HgAsP (I212121) by r²SCAN → theoretical density 6.982 g/cm³, ⟨dNN⟩ 2.427 Å, lattice parameter along the a axis 4.672 Å, unit-cell edge length b 7.629 Å, c 8.179 Å, mean interatomic distance between mercury and its 4 nearest neighbouring atoms 2.702 Å
CsPbP (R3m) by HSE → computed energy gap 0.86 eV
PbCuNi2 (Pmmn) by vdW-DF2 → electronic DOS in a window of about ±0.4 eV centered on the Fermi energy 0.568 states/eV per atom
TlCaSCl, 2D slab, double layer, interlayer rotation 180°, Tl at the S top site by r2SCAN+rVV10 (remark: doubtful) → ionization energy 7.20 eV